Relaxed structures from a DFT study of Cd on Zn's site in Zn2SnO4 (P4122)

They can include metastable forms and reference structures, such as a clean host or a free molecule. Learned potentials proposed many of the starting structures, and made any amorphous part.

A periodic cell (CdO64Sn16Zn31), relaxed in r2SCAN:
112
Lattice="6.133 6.133 -8.6148 6.133 -6.133 -8.6148 -6.133 6.133 -8.6148" pbc="T T T"
O 6.072 4.583 -23.651
Zn 4.708 6.133 -23.655
O 4.567 3.218 -21.632
O 4.56 6.074 -21.571
O 7.715 3.208 -21.462
Zn 6.135 4.769 -21.542
O 2.938 4.566 -19.475
Sn 7.566 3.07 -19.392
O 6.195 4.571 -19.444
O 2.956 1.585 -19.321
O 6.197 1.571 -19.346
O 9.061 1.582 -19.288
O 2.922 7.714 -19.3
Zn 4.58 4.577 -18.313
O 7.656 0.061 -17.285
Sn 3.118 1.433 -17.253
O 7.681 2.933 -17.317
O 1.665 2.967 -17.344
O 1.568 6.191 -17.284
O 1.573 9.047 -17.313
O 4.608 0.06 -17.178
Zn 6.132 1.398 -17.231
Sn 9.148 1.433 -17.208
O 4.565 6.19 -17.178
Sn 3.068 7.565 -17.233
O 10.547 -0.034 -17.13
O 4.584 2.934 -17.145
Zn 1.561 4.583 -16.149
Zn 7.683 4.576 -16.149
Zn 1.574 10.676 -16.144
O 3.203 1.582 -15.174
O 3.207 7.714 -15.163
Zn 4.762 0.001 -15.078
O 6.067 1.571 -15.117
O 9.308 1.583 -15.141
Sn -1.465 3.073 -15.053
Sn 4.698 3.07 -15.07
Zn -1.377 6.136 -15.081
Zn 4.751 6.135 -15.078
O -0.059 7.703 -15.132
Sn -1.429 9.207 -15.084
O 3.214 -1.576 -14.991
O 6.076 -1.565 -15.018
O 9.331 -1.583 -14.985
O -0.106 1.568 -14.983
O -0.068 4.559 -15.031
O 3.203 4.555 -14.991
O 6.068 4.572 -15.018
Zn 1.582 1.566 -13.975
Zn 7.667 1.568 -13.974
Zn 1.559 7.693 -14.006
O 4.554 -2.92 -13.014
O 4.566 -0.054 -12.974
O -1.594 3.218 -12.989
O 4.548 3.208 -13.001
O -1.565 6.077 -12.987
O 4.557 6.073 -12.982
O 7.723 -2.915 -12.86
Sn 3.07 -1.431 -12.924
Zn 6.133 -1.37 -12.921
Sn 9.199 -1.428 -12.923
O 1.574 -0.06 -12.865
O 7.695 -0.056 -12.861
Sn 3.06 4.701 -12.922
Zn -0.002 4.762 -12.925
Zn 6.129 4.768 -12.919
O 1.564 6.079 -12.873
O 1.575 3.213 -12.834
O 7.696 3.218 -12.83
Zn -1.536 7.701 -11.875
Zn 4.55 7.699 -11.874
Zn -1.561 1.565 -11.839
Zn 4.572 1.559 -11.841
O 2.927 -1.577 -10.856
O -3.2 4.549 -10.863
O 2.917 4.558 -10.855
Sn 7.595 -3.058 -10.798
O 6.198 -1.574 -10.817
Zn 1.379 0.001 -10.769
Zn 7.508 0.003 -10.767
Sn 1.427 3.069 -10.765
Sn 7.56 3.073 -10.764
O 0.054 4.567 -10.83
O 6.193 4.583 -10.811
Zn 1.368 6.134 -10.77
O 0.059 1.566 -10.713
O 2.924 1.581 -10.684
O 6.19 1.569 -10.715
Zn 4.57 -1.551 -9.698
Zn 4.558 4.543 -9.704
Zn -1.56 4.58 -9.695
O 1.565 0.057 -8.669
O 1.577 2.93 -8.697
O -4.416 6.099 -8.718
Cd 6.131 -4.79 -8.616
O 4.563 0.058 -8.563
Zn -0.001 1.372 -8.616
Sn 3.062 1.432 -8.615
Zn 6.132 1.367 -8.616
O 4.466 -3.167 -8.506
O -1.579 2.929 -8.537
O 4.558 2.913 -8.535
Zn 1.557 4.581 -7.537
O -0.061 1.566 -6.519
O 3.209 1.582 -6.548
Sn -1.429 3.069 -6.468
O 3.192 -1.568 -6.372
Zn 1.559 1.565 -5.394
Sn 3.064 -1.427 -4.309
O 1.571 -0.058 -4.276
Zn 1.423 0 -2.192
O 0.104 1.569 -2.249

A periodic cell (CdO64Sn16Zn31, charge +2), relaxed in r2SCAN with forces of up to 0.18 eV/Å left:
112
Lattice="6.133 6.133 -8.6148 6.133 -6.133 -8.6148 -6.133 6.133 -8.6148" pbc="T T T"
O 6.024 4.696 -23.718
Zn 4.704 6.216 -23.434
O 4.557 3.238 -21.646
O 7.669 3.237 -21.478
Sn 3.063 4.694 -21.523
Zn 6.141 4.779 -21.531
O 4.548 6.069 -21.469
O 8.942 1.634 -19.367
Sn 7.495 3.109 -19.402
O 2.985 4.601 -19.448
O 6.178 4.622 -19.435
O 2.854 1.544 -19.317
O 6.144 1.585 -19.325
Sn 1.584 3.157 -19.324
O 2.938 7.678 -19.289
Zn 4.618 4.605 -18.259
O 7.845 0.078 -17.303
Sn 3.194 1.388 -17.252
Sn 9.222 1.553 -17.322
O 1.705 2.96 -17.311
O 7.705 2.961 -17.326
O 1.557 6.186 -17.297
O 1.57 9.036 -17.327
O 4.674 0.03 -17.174
Zn 6.21 1.365 -17.215
O 4.602 2.913 -17.157
Sn 3.064 7.56 -17.216
O 4.573 6.203 -17.148
Cd 0.181 1.4 -16.858
Zn 1.549 4.629 -16.117
Zn 1.596 10.631 -16.132
O 3.217 1.548 -15.178
O 9.397 1.506 -15.236
O 3.202 7.716 -15.152
O 6.099 1.55 -15.138
Sn 4.712 3.051 -15.08
Zn 4.768 6.121 -15.086
Zn -1.386 6.185 -15.067
O -0.067 7.758 -15.143
Sn -1.432 9.26 -15.108
O 3.226 -1.582 -14.98
O 6.103 -1.583 -15.002
O 9.357 -1.5 -14.99
Zn 4.791 -0.016 -15.046
Sn -1.494 3.132 -15.013
O 3.198 4.523 -15.023
O -0.085 4.595 -15.023
O 6.079 4.553 -15.015
O -0.134 1.622 -14.772
Zn 7.692 1.532 -13.995
Zn 1.547 7.704 -14.01
Zn 1.655 1.566 -13.9
O 4.557 -2.957 -13
O 4.588 -0.095 -12.953
O 4.533 3.176 -13.019
O -1.621 3.256 -12.967
Sn 3.035 4.676 -12.968
O 4.543 6.029 -13.03
O -1.592 6.101 -12.989
Sn 3.074 -1.451 -12.911
Zn 6.132 -1.427 -12.907
O 1.585 -0.071 -12.854
O 7.689 -0.088 -12.851
O 7.739 3.178 -12.862
Zn 6.124 4.723 -12.937
Zn -0.018 4.778 -12.91
O 1.559 6.083 -12.895
O 7.71 -2.964 -12.765
O 1.556 3.22 -12.835
Zn 4.332 7.643 -11.992
Zn -1.55 7.715 -11.894
Zn 4.572 1.54 -11.85
Zn -1.546 1.611 -11.806
O 6.23 4.477 -10.885
O 2.912 4.567 -10.895
O 6.193 -1.681 -10.782
O 2.92 -1.579 -10.846
Zn 1.397 0.032 -10.766
Zn 7.497 0.004 -10.764
Sn 7.605 3.008 -10.796
Sn 1.427 3.092 -10.765
O -3.201 4.539 -10.845
O 0.061 4.598 -10.823
Zn 1.361 6.159 -10.797
O 6.19 1.536 -10.718
O 0.068 1.589 -10.704
O 2.933 1.606 -10.682
Zn 4.58 4.394 -9.901
Zn 4.542 -1.513 -9.675
Zn -1.551 4.547 -9.695
O 4.747 6.414 -9.421
O 1.567 0.086 -8.672
O 1.581 2.961 -8.698
O -4.395 6.092 -8.699
Zn 0.001 1.398 -8.615
Zn 6.132 1.389 -8.616
Sn 3.056 1.464 -8.609
O 4.543 2.974 -8.553
O 4.561 -3.152 -8.48
O 4.559 0.091 -8.549
O -1.58 2.921 -8.527
Zn 1.535 -1.523 -7.552
Zn 1.564 4.597 -7.545
O -0.05 1.562 -6.509
O 3.205 1.634 -6.543
Sn -1.421 3.061 -6.467
O 3.158 -1.548 -6.359
Zn 1.558 1.545 -5.386
Sn 3.033 -1.397 -4.287
O 1.52 -0.028 -4.18
Zn 1.374 -0.09 -2.099
O -0.536 1.03 -1.855

A periodic cell (CdO64Sn16Zn31), relaxed in r2SCAN with forces of up to 0.15 eV/Å left:
112
Lattice="6.133 6.133 -8.6148 6.133 -6.133 -8.6148 -6.133 6.133 -8.6148" pbc="T T T"
Zn 4.705 6.113 -23.704
O 6.072 4.569 -23.636
O 4.557 3.202 -21.624
O 4.571 6.068 -21.588
Zn 6.119 4.704 -21.522
O 7.72 3.164 -21.439
O 2.925 4.56 -19.469
Sn 7.563 3.057 -19.374
O 6.184 4.549 -19.418
O 2.931 1.579 -19.321
O 6.188 1.56 -19.329
O 9.056 1.566 -19.302
O 2.93 7.713 -19.298
Zn 4.569 4.58 -18.307
O 1.583 0.068 -17.279
O 7.695 0.053 -17.283
Sn 3.097 1.44 -17.266
O 1.595 2.926 -17.314
O 7.696 2.923 -17.311
O 1.57 6.193 -17.281
O 1.579 9.063 -17.314
O 4.58 0.051 -17.198
O 10.679 0.051 -17.195
Zn 6.138 1.369 -17.229
Sn 9.188 1.433 -17.238
O 4.578 2.942 -17.163
O 4.565 6.198 -17.176
Zn 0.003 7.506 -17.23
Sn 3.066 7.572 -17.229
Zn 7.685 4.572 -16.16
Zn 1.56 4.575 -16.149
O -0.189 1.549 -15.237
O 3.328 1.551 -15.226
O 9.3 1.583 -15.172
O 3.212 7.71 -15.162
Zn 4.77 0.003 -15.079
O 6.094 1.574 -15.133
Sn -1.485 3.083 -15.102
Sn 4.726 3.08 -15.09
Zn -1.371 6.133 -15.078
Zn 4.753 6.145 -15.077
O -0.058 7.697 -15.134
Sn -1.431 9.199 -15.079
O 3.203 -1.584 -14.973
O 6.074 -1.56 -15.018
O 9.338 -1.578 -14.99
O 3.206 4.548 -14.983
O -0.069 4.551 -15.032
O 6.078 4.588 -15.019
Cd 1.55 1.551 -13.994
Zn 7.688 1.562 -13.995
Zn 1.562 7.689 -14.007
O 4.578 -2.941 -13.006
O 4.55 -0.068 -12.965
O -1.587 3.198 -13.024
O 4.546 3.205 -13.013
O -1.561 6.069 -12.981
O 4.582 6.084 -12.976
Sn 3.081 -1.486 -12.894
Zn 6.136 -1.365 -12.922
Sn 9.2 -1.435 -12.921
O 7.703 -0.057 -12.865
Sn -3.063 4.698 -12.922
Sn 3.079 4.725 -12.906
Zn 0.003 4.767 -12.921
Zn 6.14 4.762 -12.921
O 1.574 6.094 -12.869
O 7.712 -2.924 -12.836
O 1.552 -0.188 -12.757
O 7.706 3.212 -12.836
O 1.552 3.328 -12.769
Zn -1.548 7.686 -11.852
Zn -1.554 1.559 -11.844
Zn 4.574 1.559 -11.841
Zn 4.572 7.692 -11.833
O -3.207 4.556 -10.855
Sn 7.568 -3.064 -10.766
O 2.939 -1.61 -10.828
O 6.197 -1.562 -10.823
Zn 7.514 0.004 -10.766
Sn 7.568 3.066 -10.768
O 0.054 4.584 -10.802
O 2.941 4.579 -10.833
O 6.199 4.57 -10.824
Zn 1.375 6.141 -10.772
O 6.197 -4.568 -10.715
Zn 1.367 -0.015 -10.731
O 0.069 1.582 -10.715
O 2.924 1.594 -10.681
O 6.194 1.566 -10.714
Sn 1.437 3.098 -10.733
Zn 4.578 -1.557 -9.693
Zn -1.562 4.571 -9.696
Zn 4.58 4.57 -9.695
O 1.569 0.064 -8.663
O 1.58 2.928 -8.679
Zn 6.117 -4.768 -8.647
O 4.52 -3.193 -8.552
O 4.567 0.061 -8.562
Zn -0.002 1.377 -8.614
Sn 3.072 1.437 -8.614
O -1.575 2.928 -8.531
O 4.561 2.926 -8.53
Zn -4.57 4.579 -7.533
Zn 1.559 4.581 -7.532
O -0.056 1.572 -6.518
O 3.211 1.578 -6.546
Sn -1.431 3.071 -6.464
O 3.189 -1.556 -6.379
Zn 1.562 1.56 -5.387
O 1.574 -0.055 -4.252
Zn 1.385 -0.001 -2.154

A periodic cell (CdO64Sn16Zn31, charge +2), relaxed in r2SCAN with forces of up to 0.32 eV/Å left:
112
Lattice="6.133 6.133 -8.6148 6.133 -6.133 -8.6148 -6.133 6.133 -8.6148" pbc="T T T"
Zn 4.815 5.998 -23.634
O 4.498 3.153 -21.614
O 4.534 6.027 -21.591
Zn 6.027 4.564 -21.492
O 7.703 3.214 -21.446
Zn 4.574 7.658 -20.468
O 2.913 4.562 -19.464
Sn 7.607 3.082 -19.371
O 6.204 4.57 -19.433
O 2.936 1.589 -19.317
O 6.228 1.591 -19.312
O 9.124 1.616 -19.274
O 2.916 7.73 -19.319
Zn 4.57 4.606 -18.311
O 1.558 0.126 -17.276
O 7.735 0.057 -17.261
Sn 3.145 1.431 -17.278
O 1.564 2.895 -17.269
O 7.805 2.948 -17.301
O 1.545 6.243 -17.33
O 1.557 9.084 -17.325
O 4.623 0.064 -17.206
Zn 6.173 1.392 -17.223
Sn 9.23 1.392 -17.221
O 4.602 2.97 -17.177
O 4.533 6.213 -17.171
Sn 3.054 7.615 -17.248
O 10.792 0.07 -17.068
Zn 1.617 4.676 -16.268
Zn 7.636 4.605 -16.18
Zn 1.505 10.759 -16.144
O 3.387 1.575 -15.243
O 3.193 7.724 -15.175
Zn 4.803 0.037 -15.084
O 9.444 1.527 -15.129
O 6.16 1.61 -15.145
Sn 4.762 3.1 -15.092
Zn -1.408 6.13 -15.069
Zn 4.734 6.174 -15.083
O -0.085 7.609 -15.132
Sn -1.498 9.102 -15.072
O 6.059 -1.541 -15.018
O 0.038 4.305 -15.026
O 3.145 4.502 -14.964
O 6.07 4.63 -15.021
O -0.101 10.51 -15.036
Cd 1.509 2.406 -14.542
O 0.799 0.43 -14.383
Zn 7.703 1.558 -13.952
Zn 1.551 7.708 -14.023
O 1.321 -0.071 -13.059
O 4.514 -2.881 -13.023
Sn 3.013 -1.404 -13.012
O 4.498 -0.03 -12.99
O -1.583 3.187 -13.046
O 4.56 3.25 -13.014
O -1.539 6.051 -12.988
O 4.595 6.119 -12.998
Sn 9.149 -1.453 -12.935
Zn 6.073 -1.366 -12.916
O 7.663 -0.067 -12.872
Sn -3.071 4.717 -12.882
Zn 0.022 4.806 -12.853
Sn 3.107 4.773 -12.855
Zn 6.139 4.776 -12.918
O 7.673 -2.923 -12.842
O 7.725 3.225 -12.84
O 1.591 6.139 -12.843
O 1.57 3.405 -12.703
Zn 4.537 1.595 -11.87
Zn -1.523 7.678 -11.825
O 2.872 -1.471 -10.925
O 6.202 -4.548 -10.781
Sn 7.579 -3.05 -10.783
O 6.182 -1.568 -10.818
Zn 7.493 0.027 -10.798
Sn 7.545 3.075 -10.77
O -3.205 4.569 -10.835
O 0.064 4.606 -10.773
O 2.97 4.609 -10.777
O 6.194 4.598 -10.811
Zn 1.388 6.155 -10.75
Zn 1.301 0.022 -10.719
O 0.05 1.596 -10.718
O 2.881 1.559 -10.7
O 6.161 1.58 -10.735
Sn 1.438 3.108 -10.708
Zn 4.553 -1.526 -9.754
Zn -1.555 4.575 -9.68
Zn 4.608 4.55 -9.643
Zn 6.123 -4.765 -8.808
O 1.525 0.07 -8.671
O 1.577 2.919 -8.669
Zn -0.028 1.41 -8.601
Sn 3.048 1.404 -8.627
Zn 6.105 1.401 -8.635
O 4.637 -3.254 -8.498
O 4.546 0.009 -8.539
O -1.579 2.941 -8.536
O 4.532 2.876 -8.538
Zn 1.544 4.564 -7.516
O 3.161 1.52 -6.55
Sn 4.505 -2.963 -6.475
O -0.082 1.598 -6.514
Sn -1.453 3.099 -6.471
O 3.152 -1.494 -6.373
O 3.192 4.52 -6.378
O -2.951 4.577 -6.429
Zn 1.518 1.564 -5.381
O 1.575 -0.047 -4.246
Zn -1.558 1.612 -3.287
Zn 1.402 0.006 -2.166

A periodic cell (CdO64Sn16Zn31, charge +1, atomic moments summing to 0.7 μB), relaxed in r2SCAN with forces of up to 0.26 eV/Å left:
112
Lattice="6.133 6.133 -8.6148 6.133 -6.133 -8.6148 -6.133 6.133 -8.6148" pbc="T T T"
Zn 4.843 6.052 -23.639
O 4.494 3.156 -21.616
O 4.545 6.029 -21.596
Zn 6.032 4.553 -21.499
O 7.706 3.187 -21.443
Zn 4.576 7.666 -20.473
O 2.916 4.572 -19.475
Sn 7.592 3.066 -19.369
O 6.193 4.555 -19.434
O 2.923 1.597 -19.31
O 6.206 1.577 -19.321
O 9.101 1.599 -19.274
O 2.921 7.736 -19.32
Zn 4.567 4.608 -18.311
O 1.54 0.14 -17.261
O 7.719 0.055 -17.272
Sn 3.119 1.448 -17.27
O 1.567 2.938 -17.276
O 7.756 2.935 -17.304
O 1.558 6.255 -17.334
Sn 3.061 7.627 -17.25
O 1.565 9.101 -17.32
O 4.591 0.066 -17.201
Zn 6.154 1.383 -17.227
Sn 9.211 1.409 -17.209
O 4.591 2.969 -17.182
O 4.541 6.222 -17.181
O 10.764 0.07 -17.081
Zn 1.608 4.706 -16.224
O 3.346 1.614 -15.234
O 3.194 7.728 -15.178
Zn 4.761 0.035 -15.08
O 9.369 1.528 -15.138
O 6.122 1.592 -15.145
Sn -1.461 3.049 -15.072
Sn 4.759 3.107 -15.097
Zn -1.384 6.092 -15.097
Zn 4.742 6.169 -15.086
O -0.09 7.63 -15.142
Sn -1.513 9.105 -15.078
O 3.187 -1.567 -15.019
O 6.055 -1.538 -15.023
O 0.016 4.513 -15.017
O 3.186 4.55 -14.973
O 6.088 4.623 -15.027
O -0.123 10.521 -15.04
Cd 1.383 2.365 -14.593
O 0.889 0.344 -14.289
Zn 7.695 1.568 -13.982
Zn 1.541 7.702 -14.033
O 4.533 -2.901 -13.018
Sn 3.034 -1.44 -12.976
O 1.392 -0.137 -12.952
O 4.507 -0.043 -12.986
O -1.569 3.204 -12.994
O 4.565 3.248 -13.017
O -1.555 6.069 -12.985
O 4.602 6.122 -12.989
Zn 6.088 -1.36 -12.921
Sn 9.154 -1.443 -12.947
O 7.667 -0.057 -12.875
Sn -3.052 4.698 -12.915
Zn 0.021 4.836 -12.867
Sn 3.111 4.773 -12.867
Zn 6.142 4.775 -12.921
O 7.678 -2.921 -12.841
O 7.715 3.224 -12.839
O 1.603 6.144 -12.839
O 1.58 3.394 -12.74
Zn 4.539 1.591 -11.873
Zn -1.55 7.673 -11.832
O 2.874 -1.499 -10.901
O 6.205 -4.547 -10.762
Sn 7.572 -3.039 -10.779
O 6.182 -1.555 -10.826
Zn 7.495 0.037 -10.799
Sn 7.549 3.083 -10.765
O -3.214 4.58 -10.849
O 0.067 4.602 -10.781
O 2.966 4.59 -10.793
O 6.194 4.603 -10.81
Zn 1.304 0.005 -10.716
O 0.054 1.584 -10.718
O 2.883 1.557 -10.708
O 6.165 1.591 -10.738
Sn 1.434 3.095 -10.732
Zn 1.396 6.151 -10.75
Zn 4.555 -1.548 -9.73
Zn -1.563 4.583 -9.696
Zn 4.602 4.563 -9.643
Zn 6.096 -4.73 -8.764
O 1.538 0.054 -8.661
O 1.574 2.917 -8.685
O 4.581 -3.229 -8.554
O 4.553 0.035 -8.573
Zn -0.014 1.404 -8.606
Sn 3.048 1.408 -8.636
Zn 6.111 1.411 -8.636
O 4.526 2.887 -8.544
O -1.571 2.951 -8.54
Zn 1.563 -1.553 -7.536
Zn -4.629 4.644 -7.504
Zn 1.542 4.566 -7.529
O 3.161 1.509 -6.559
O -0.074 1.595 -6.518
Sn -1.447 3.092 -6.475
O 3.232 -1.597 -6.387
O 3.181 4.52 -6.383
Zn 1.529 1.56 -5.379
O 1.585 -0.059 -4.26
Zn -1.563 1.6 -3.255
Zn 1.404 0.012 -2.165

A periodic cell (CdO160Sn40Zn79), relaxed in r2SCAN with forces of up to 0.11 eV/Å left:
280
Lattice="6.133 12.266 -8.6148 6.133 12.266 8.6148 12.266 -6.133 -8.6148" pbc="T T T"
O 18.205 7.68 -15.24
Zn 16.961 6.11 -15.091
O 16.815 3.198 -13.002
O 16.834 6.071 -12.972
O 16.81 9.333 -13.027
Sn 15.327 4.701 -12.914
O 13.828 6.074 -12.861
Zn 18.397 10.901 -12.917
O 13.838 9.338 -12.838
O 19.946 9.461 -12.765
Zn 16.844 7.697 -11.849
Zn 13.642 -0.001 -10.769
Sn 13.697 3.063 -10.767
O 12.324 4.563 -10.82
O 15.189 4.552 -10.845
Zn 13.641 6.13 -10.764
Sn 13.699 9.196 -10.769
O 12.327 10.695 -10.827
O 15.193 10.684 -10.849
O 18.451 10.723 -10.79
Zn 19.779 12.278 -10.764
O 12.324 1.564 -10.716
O 15.191 1.575 -10.681
O 12.324 7.697 -10.713
O 15.196 7.711 -10.685
O 18.465 7.717 -10.715
Sn 19.832 9.233 -10.723
O 18.456 13.837 -10.712
O 21.331 13.853 -10.683
Zn 10.704 4.577 -9.697
Zn 16.828 4.565 -9.677
Zn 10.708 10.701 -9.705
Zn 16.831 10.714 -9.682
Zn 12.246 -4.768 -8.651
O 13.828 0.054 -8.667
O 13.839 2.923 -8.696
O 13.832 6.19 -8.668
O 7.711 9.06 -8.696
O 13.842 9.057 -8.698
O 7.714 12.332 -8.665
O 13.841 12.319 -8.671
O 19.969 12.333 -8.66
O 19.976 15.196 -8.697
O 10.699 0.058 -8.563
Zn 12.263 1.374 -8.617
Sn 15.328 1.427 -8.61
O 10.699 6.189 -8.563
O 16.833 6.192 -8.559
Zn 12.264 7.506 -8.615
Zn 18.395 7.512 -8.611
Sn 9.2 7.563 -8.616
Sn 15.332 7.564 -8.615
O 10.719 12.315 -8.589
O 16.836 12.327 -8.553
Zn 12.277 13.634 -8.614
Zn 18.401 13.644 -8.613
Sn 15.337 13.698 -8.616
Sn 21.47 13.703 -8.614
O 10.686 2.927 -8.536
O 10.686 9.06 -8.534
O 16.82 9.06 -8.529
O 16.823 15.196 -8.53
Zn 13.819 -1.565 -7.542
Zn 7.687 4.57 -7.543
Zn 13.819 4.571 -7.543
Zn 7.69 10.706 -7.538
Zn 13.819 10.703 -7.542
Zn 19.959 10.726 -7.521
Zn 19.95 16.84 -7.543
O 9.457 13.813 -6.611
Sn 10.775 -3.052 -6.496
Zn 10.893 0.001 -6.462
O 9.34 1.575 -6.547
O 12.205 1.566 -6.518
O 15.47 1.574 -6.54
Sn 10.831 3.067 -6.467
Zn 10.886 6.132 -6.462
Zn 17.02 6.133 -6.46
O 6.075 7.698 -6.514
O 9.34 7.705 -6.547
O 12.205 7.699 -6.519
O 15.471 7.71 -6.544
O 18.337 7.699 -6.512
Sn 4.703 9.198 -6.463
Sn 10.83 9.197 -6.464
Sn 16.965 9.201 -6.46
Zn 10.899 12.267 -6.463
Zn 17.022 12.268 -6.459
O 12.232 13.84 -6.52
O 15.479 13.843 -6.544
O 18.342 13.834 -6.512
O 21.607 13.846 -6.542
Sn 10.858 15.344 -6.478
Sn 16.969 15.332 -6.459
Zn 17.018 18.393 -6.457
O 9.316 -1.56 -6.377
O 12.194 -1.586 -6.417
O 9.335 4.551 -6.382
O 12.204 4.566 -6.411
O 15.467 4.554 -6.38
O 6.071 10.704 -6.402
O 9.328 10.677 -6.354
O 12.201 10.702 -6.408
O 15.467 10.686 -6.379
O 18.337 10.702 -6.402
O 12.215 16.845 -6.403
O 15.471 16.817 -6.374
O 18.341 16.832 -6.402
O 21.597 16.815 -6.372
Zn 7.695 1.551 -5.392
Zn 13.821 1.567 -5.387
Zn 7.695 7.674 -5.39
Zn 13.823 7.69 -5.392
Cd 7.674 13.81 -5.378
Zn 13.836 13.822 -5.389
Zn 19.96 13.821 -5.388
Zn 19.935 19.956 -5.377
O 10.701 -0.062 -4.362
O 4.556 3.205 -4.39
O 10.688 3.201 -4.396
O 16.818 3.211 -4.388
O 4.565 6.073 -4.359
O 10.695 6.066 -4.364
O 16.829 6.076 -4.361
O 10.703 9.314 -4.389
O 16.818 9.34 -4.39
O 10.677 12.196 -4.35
O 16.829 12.208 -4.36
O 10.674 15.469 -4.399
O 16.822 15.472 -4.388
O 16.832 18.338 -4.356
O 10.714 18.35 -4.359
Zn 6.132 -1.376 -4.308
Sn 9.194 -1.432 -4.302
O 7.698 -0.058 -4.252
Sn 9.196 4.691 -4.312
Sn 15.326 4.705 -4.311
Zn 6.131 4.755 -4.308
Zn 12.263 4.756 -4.31
O 7.697 6.064 -4.254
O 13.826 6.077 -4.259
Zn 6.109 10.833 -4.283
Sn 9.211 10.776 -4.272
Sn 15.327 10.835 -4.312
Zn 12.262 10.897 -4.31
Zn 18.395 10.893 -4.307
O 13.827 12.209 -4.255
O 19.965 12.207 -4.254
Sn 9.21 16.994 -4.288
Zn 12.268 17.02 -4.303
Sn 15.331 16.965 -4.305
Zn 18.398 17.022 -4.304
O 13.839 -0.031 -4.246
O 7.71 3.196 -4.228
O 13.838 3.211 -4.226
O 7.718 9.286 -4.204
O 13.837 9.34 -4.234
O 19.974 9.338 -4.227
O 13.842 15.47 -4.224
O 19.976 15.468 -4.223
O 13.832 18.34 -4.248
O 7.679 12.074 -4.135
Zn 4.585 1.56 -3.24
Zn 10.711 1.56 -3.234
Zn 4.573 7.681 -3.221
Zn 10.698 7.667 -3.218
Zn 16.833 7.695 -3.235
Zn 10.706 13.825 -3.23
Zn 16.841 13.825 -3.234
Zn 10.712 19.969 -3.229
Zn 16.841 19.957 -3.231
Zn 7.511 -0.004 -2.153
Sn 7.567 3.059 -2.157
Sn 13.697 3.069 -2.154
O 9.06 4.548 -2.24
O 2.924 4.557 -2.239
O 6.194 4.561 -2.213
O 12.32 4.565 -2.212
O 15.186 4.557 -2.242
Zn 7.509 6.123 -2.15
Zn 13.634 6.131 -2.159
Sn 13.686 9.199 -2.166
Sn 19.829 9.201 -2.157
O 9.075 10.643 -2.204
O 6.18 10.672 -2.173
O 12.319 10.702 -2.211
O 15.181 10.691 -2.245
O 18.457 10.701 -2.209
Zn 13.64 12.265 -2.154
Sn 13.698 15.329 -2.154
O 9.074 16.848 -2.211
O 12.327 16.83 -2.206
O 15.191 16.819 -2.235
Zn 13.643 18.398 -2.152
Sn 13.698 21.464 -2.152
O 2.927 1.579 -2.093
O 6.195 1.561 -2.104
O 9.066 1.574 -2.071
O 6.185 7.682 -2.086
O 9.056 7.687 -2.058
O 12.316 7.695 -2.101
O 15.179 7.711 -2.082
O 18.455 7.699 -2.105
Sn 7.561 9.18 -2.137
Zn 7.496 12.249 -2.111
O 12.322 13.831 -2.1
O 15.193 13.842 -2.072
O 9.056 13.864 -2.065
O 12.325 19.965 -2.097
O 15.193 19.977 -2.07
Zn 4.575 4.581 -1.087
Zn 10.704 4.575 -1.083
Zn 16.832 4.572 -1.091
Zn 10.718 10.696 -1.061
Zn 16.829 10.718 -1.095
Zn 10.72 16.844 -1.065
O 1.595 2.921 -0.086
O 7.716 2.924 -0.086
O 13.816 6.188 -0.061
O 7.705 9.044 -0.067
O 13.82 9.06 -0.094
O 13.829 12.323 -0.056
O 7.713 15.198 -0.053
O 13.841 15.189 -0.083
O 13.832 18.456 -0.053
Sn 3.098 1.432 -0.04
O 7.694 6.181 -0.047
O 16.803 6.183 0.028
Zn 6.131 7.5 0.009
Zn 12.257 7.509 0.001
Sn 9.195 7.552 0.011
Sn 15.314 7.565 -0.011
O 7.699 12.326 -0.044
Zn 12.266 13.64 0.001
Sn 9.202 13.699 0.003
Sn 15.332 13.696 -0.002
Zn 12.268 19.775 0.002
O 4.58 2.939 0.061
O 4.561 6.186 0.06
O 10.697 6.182 0.059
O 10.684 9.05 0.092
O 4.549 9.053 0.09
O 16.776 9.08 0.052
O 10.699 12.323 0.056
O 10.692 15.192 0.087
O 10.703 18.461 0.062
O 10.69 21.33 0.082
Zn 7.696 4.566 1.074
Zn 7.684 10.698 1.075
Zn 13.809 10.702 1.068
O 6.069 7.699 2.106
O 9.333 7.703 2.079
O 12.193 7.694 2.105
O 15.419 7.719 2.056
O 9.341 13.842 2.074
O 12.206 13.829 2.101
O 3.199 4.54 2.249
Zn 4.752 6.134 2.155
Sn 4.696 9.199 2.157
Sn 10.825 9.196 2.16
O 6.069 10.699 2.208
O 9.331 10.684 2.238
O 12.2 10.695 2.208
Zn 10.887 12.263 2.155
Sn 10.835 15.331 2.156
O 9.341 16.821 2.24
O 12.206 16.831 2.207
Zn 10.89 18.4 2.157
Zn 7.687 7.687 3.232
Zn 7.692 13.822 3.225
O 10.683 9.338 4.228
Sn 9.194 10.834 4.307
Zn 6.129 10.892 4.308
O 10.698 12.204 4.252
Sn 9.198 16.966 4.307
O 7.706 9.337 4.392
O 7.695 12.208 4.361
O 6.192 10.699 6.407
O 9.056 10.689 6.376
Zn 7.508 12.263 6.46
